With r2SCAN+U, we obtain for Ba₃ScU₂O₉ (space group Cm) a ΔE_f of -3.53 eV per atom.
Calculations on Li₅Mn₃O₈ (space group P1) with r2SCAN+U yield a ΔE_f of -2.16 eV per atom.
With r2SCAN+rVV10, we obtain for La₆P₂SBr₃ (space group C2/m) a ΔE_f of -1.91 eV per atom.
With r2SCAN+rVV10, we obtain for Tl₂Ag₂PaSe₄ (space group C2/m) a ΔE_f of -0.80 eV per atom.
Calculations on LiLa₂NpS₆ (space group P2₁/c) with r2SCAN yield a ΔE_f of -2.01 eV per atom.
With r2SCAN+U+rVV10, we obtain for TlCu₂OsCl₈ (space group P1̄) a ΔE_f of -0.75 eV per atom.
With r2SCAN+rVV10, we obtain for Na₂PuBr₂Cl₄ (space group C2/m) a ΔE_f of -1.97 eV per atom.
With r2SCAN+rVV10, we obtain for K₄Sb₃ (space group Cmcm) a ΔE_f of -0.56 eV per atom.
Calculations on RbAg₃HfSe₄ (space group P4̄3m) with r2SCAN+rVV10 yield a ΔE_f of -0.78 eV per atom.
With r2SCAN, we obtain for TaCuAu4 (space group P4/mmm) a ΔE_f of -0.07 eV per atom.
Calculations on Rb₂BeO₂ (space group P2₁/c) with r2SCAN yield a ΔE_f of -1.96 eV per atom.
Calculations on LiCuVO₄ (lithium copper vanadate) (space group Imma) with r2SCAN+U yield a ΔE_f of -1.97 eV per atom.
Calculations on ScNiIr₂ (space group P4/mmm) with r2SCAN yield a ΔE_f of -0.56 eV per atom.
With r2SCAN+rVV10, we obtain for Fr₂PSe₅ (space group P1̄) a ΔE_f of -0.75 eV per atom.
Calculations on Sr₂GaWO₆ (space group P2₁/c) with r2SCAN+U yield a ΔE_f of -2.71 eV per atom.
With r2SCAN+rVV10, we obtain for RbSb₂Cl₇ (space group P1̄) a ΔE_f of -1.37 eV per atom.
With r2SCAN+U, we obtain for K₃Mn(CO₃)(PO₄) (space group P2₁/m) a ΔE_f of -2.27 eV per atom.
With r2SCAN, we obtain for Ba₂AmTaO₆ (space group R3̄) a ΔE_f of -3.26 eV per atom.
Calculations on Pr3Pt3Sb4 (space group I-43d) with r2SCAN yield a ΔE_f of -1.14 eV per atom.
Calculations on NaNpP₂O₇ (space group C2) with r2SCAN+U yield a ΔE_f of -2.81 eV per atom.
Calculations on WFePd14 (space group P4/mmm) with r2SCAN yield a ΔE_f of -0.08 eV per atom.
Calculations on MgTi₄Ni₅ (space group P4/mmm) with r2SCAN yield a ΔE_f of -0.32 eV per atom.
Calculations on Mg₃PdIn₃Ge₂ (space group P6̄2m) with r2SCAN yield a ΔE_f of -0.24 eV per atom.
With r2SCAN, we obtain for Mg₄Pd₂Sn₅ (space group P2/m) a ΔE_f of -0.29 eV per atom.